First-principles data

MnCo5 (Cmmm) by r2SCAN -> average volume per atom 11.3 Å3/atom
CsCr5S8 (C2/m) by r2SCAN -> density 3.99 g/cm³, signed distance to the hull of all other phases (positive above) -26 meV per atom, atomization energy per atom 4.14 eV atom⁻¹
RuIn2 (Fddd) by r2SCAN -> average volume per atom 18.3 Å3/atom
La3Pd4(11-20) surface (R-3) by r2SCAN+rVV10 -> surface formation energy 1.19 J m⁻²
InMo3Te3 (P63/m) by r2SCAN+rVV10 (remark: metallic, and in good metals electrons carry most of the heat) -> Debye-averaged speed of sound 1.94 km/s, maximum speed of sound in any direction 5.21 km/s, minimum sound velocity over all directions 1.40 km/s, longitudinal acoustic impedance of the polycrystalline aggregate 23.7 MRayl, Cahill's glass limit of the phonon thermal conductivity at room temperature 0.43 W/mK
GdSb2O4I (P4/mmm) by r2SCAN -> average volume per atom 17.6 Å3/atom
MnFe6Al5 (Cmmm) by r2SCAN -> density 5.77 g/cm³, signed distance to the hull of all other phases (positive above) 108 meV per atom, atomization energy per atom 4.24 eV atom⁻¹, density of states at the Fermi level 0.62 per eV per atom
Cu2MgGeSe4 (I-42m) by r2SCAN -> clamped-ion permittivity ε_∞ computed with the r2SCAN functional 9.51